## BaBiCs (space group Pnma)
r2SCAN+rVV10 results
compression modulus: 17 GPa